Simulation summary

the gas-phase ion-pair formation e⁻ + FSO3H → SO2(OH)⁺ + F⁻ + e⁻, parent molecule: fluorosulfonic acid; r2SCAN-D4//ωB97X-D3(BJ) (remark: not checked against measurements); 0 K thermochemical limit for the reaction: 10.73 eV
the gas-phase dissociative ionization e⁻ + SeO(OH)2 → SeO(OH)⁺ + OH + 2 e⁻; PBE0-D3(BJ)//ωB97X-D3(BJ) (remark: not checked against measurements); 0 K thermochemical limit for the reaction: 11.89 eV
gas-phase EI fragmentation pathway YCl3(NH3) + e⁻ → [YCl3]⁺ + NH3 + 2e⁻; r2SCAN-D4//ωB97X-D3(BJ) (remark: not checked against measurements); 0 K thermochemical limit for the reaction: 11.78 eV
gas-phase dissociative electron attachment e⁻ + GeCl3(StBu) → GeCl2(StBu)⁻ + Cl; B2GP-PLYP-D3(BJ)//ωB97X-D3(BJ) (remark: not checked against measurements); 0 K thermochemical limit for the reaction: 0.50 eV
gas-phase dissociative electron attachment e⁻ + Mo(acac)2 → Mo(acac) + acac⁻, acac: acetylacetonato; PBE0-D3(BJ)//ωB97X-D3(BJ) (remark: not checked against measurements; a ground state's spin is unsure); 0 K thermochemical limit for the reaction: 2.77 eV
gas-phase ion-pair formation e⁻ + AlMeCl2 → AlCl2⁻ + CH3⁺ + e⁻; r2SCAN-D4//ωB97X-D3(BJ) (remark: not checked against measurements); 0 K thermochemical limit for the reaction: 11.35 eV
gas-phase ion-pair formation e⁻ + SiH2(iBu) → SiH2⁻ + iBu⁺ (rearranged) + e⁻; ωB97M-V//ωB97X-D3(BJ) (remark: not checked against measurements); 0 K thermochemical limit for the reaction: 7.90 eV
gas-phase dissociative electron attachment e⁻ + Si(NMe2)3(OiPr) → Si(NMe2)3⁻ + OiPr; B2GP-PLYP-D3(BJ)//ωB97X-D3(BJ) (remark: not checked against measurements); 0 K thermochemical limit for the reaction: 4.36 eV
dipolar dissociation (DD) channel e⁻ + VOBr → O⁻ + [VBr]⁺ + e⁻ (gas phase); r2SCAN-D4//ωB97X-D3(BJ) (remark: not checked against measurements; an electronic state is unsure); 0 K thermochemical limit for the reaction: 12.38 eV
dipolar dissociation (DD) channel e⁻ + Si(SiH3)F3 → F⁻ + [Si(SiH3)F2]⁺ + e⁻ (gas phase); CCSD(T)//ωB97X-D3(BJ) (remark: not checked against measurements); 0 K thermochemical limit for the reaction: 11.00 eV
gas-phase electron-impact dissociative ionization NiPr2 + e⁻ → H⁺ + (CH3)2CHNC(CH3)2 + 2e⁻, parent molecule: diisopropylaminyl radical; CCSD(T)//ωB97X-D3(BJ) (remark: not checked against measurements); 0 K thermochemical limit for the reaction: 14.78 eV
the gas-phase dissociative electron attachment e⁻ + InMe2(hfac) → InMe2⁻ + hfac, hfac: hexafluoroacetylacetonato; B2GP-PLYP-D3(BJ)//ωB97X-D3(BJ) (remark: not checked against measurements); 0 K thermochemical limit for the reaction: 3.41 eV
the gas-phase dissociative ionization e⁻ + SiOCl → SiO + Cl⁺ + 2 e⁻; ωB97M-V//ωB97X-D3(BJ) (remark: not checked against measurements); 0 K thermochemical limit for the reaction: 14.75 eV
fragmentation of a free OsO molecule into the Os⁻ anion and atomic oxygen upon electron capture; PBE0-D3(BJ)//ωB97X-D3(BJ) (remark: not checked against measurements; a ground state's spin is unsure; lacks the spin-orbit correction); 0 K thermochemical limit for the reaction: 4.03 eV
gas-phase dissociative electron attachment e⁻ + Rh(acac)(chd) → Rh(chd) + acac⁻, acac: acetylacetonato, chd: 1,3-cyclohexadiene; B2GP-PLYP-D3(BJ)//ωB97X-D3(BJ) (remark: not checked against measurements); 0 K thermochemical limit for the reaction: 2.05 eV
gas-phase electron-impact dissociative ionization AlH2F + e⁻ → F⁺ + AlH2 + 2e⁻; CCSD(T)//ωB97X-D3(BJ) (remark: not checked against measurements); 0 K thermochemical limit for the reaction: 24.17 eV